Simulation summary

When Si at an interstitial site in AlInP₂ [#115] is calculated with HSE, the dNN(Si–P) at q = +3 is 2.30 Å, the dNN(Si–P) at q = +2 is 2.35 Å, the dNN(Si–P) at q = 0 is 2.26 Å, the dNN(Si–P) at q = -1 is 2.25 Å and the dNN(Si–P) at q = -2 is 2.26 Å.